A C atom (in C5H15N2Si; bonded to 3 H and N; C-N 1.47 Å; one of 2 alike) of reacted SiMe2(NMe2)2 (split into C5H15N2Si (on Mo) and CH3 (on Mo)) on pristine molybdenum (110) substrate (coverage 0.89 per nm²) was studied in r2SCAN+rVV10 (remark: other products may be lower), where its shortest bond length C-H equals 1.09 Å, its longest bond length C-H equals 1.10 Å and its height above the adsorbate-free surface's top heavy atom equals 3.0 Å.

A C atom (bonded to 2 H, C and Ru) of intact adsorbed (2,4-dimethylpentadienyl)(ethylcyclopentadienyl)ruthenium on surface of dried amorphous SiO2, with exposed Si atoms under strain and 1.4 free OH per square nanometre (coverage 0.69 per nm²) was studied in r2SCAN+rVV10 (remark: one small patch, and a learned potential made the glass; the surface is metastable, as it has a lower form), where its shortest bond length C-H equals 1.08 Å, its longest bond length C-H equals 1.09 Å, its bond length C-C equals 1.41 Å, its bond length C-Ru equals 2.21 Å and its height above the adsorbate-free surface's top heavy atom equals 1.2 Å.